When an O vacancy holding one H in amorphous Ga-Zn oxide (Ga:Zn = 5:1) (mean over sites) is calculated with r2SCAN + transition-state theory (remark: a learned potential made the glass; not checked against measurements), the log10 of the lowest-barrier hop's rate per second (charge +1, from H on metal to a hydroxyl, at 100 °C) is -2.2, the log10 of the lowest-barrier hop's rate per second (charge +1, from H on metal to a hydroxyl, at 250 °C) is 2.2 and the log10 of the lowest-barrier hop's rate per second (charge +1, from H on metal to a hydroxyl, at 400 °C) is 4.6.